Calculated properties

With HISS, we obtain for ScAg3Al2 (P6_3/mmc, #194) a D(E) averaged from about 0.4 eV below to about 0.4 eV above E_F of 0.334 states/eV per atom. With PBEsol, we obtain for FeCo3B4 (Pm, #6) a heat of formation of -0.46 eV atom⁻¹. With r2SCAN, we obtain for Mg2ZnCoF8 (P-1, #2) a maximum spin magnetic moment on a single atom of 2.767 Bohr magnetons. With MACE-MPA-0 (machine-learned potential), we obtain for a neutral Pd vacancy (site 1 of 2) in Pd6InSb (P-6m2, #187) (24-atom supercell, referenced to the pure elements) an E_form of 0.87 eV. Calculations on a neutral Nb vacancy (site 3 of 3) in Nb5Ru (P4/mmm) (24-atom cell, Nb-rich) with LDA (remark: doubtful: it includes the strain energy of another functional's geometry) yield an E_form of 3.48 eV. With PET-OMat-S (machine-learned potential), we obtain for a CaYPt2(110) slab (P4/mmm, #123) (7.3 Å thick film) a surface energy per unit area of 0.88 J/m2. Calculations on AgAlSe2O8 (C2/m) with PBEsol yield a calculated largest spacing between adjacent energy levels near the Fermi level of 1.444 eV and a calculated energy separation between the highest filled and lowest empty states of 1.444 eV. With HSE06, we obtain for YTi2Rh2 (I4/mmm, #139) a calculated E_g of 0.00 eV. Calculations on FeIrPt6 (I4/mmm, #139) with LDA yield a net magnetization of 0.55 μB/atom. Calculations on a Zr3O2(10-11) slab (R-3c, #167) (9.2 Å thick film) with HSE06 (remark: doubtful: it includes the strain energy of another functional's geometry) yield a surface energy per unit area of 1.75 J/m2. With OFR2, we obtain for Sc3AsTe (P21/m) a D(E) averaged from about 0.2 eV below to about 0.2 eV above E_F of 0.802 states/eV per atom. Calculations on ScCoGe (P-62m, #189) with PBEsol yield a calculated E_g of 0.00 eV.